First-principles data

Crystal	Space group	System	Method	Average electron effective mass [m0]
Y6WS12	R-3	ε_biax = -2.4% in the (0001) plane, all other strains zero	r2SCAN	0.76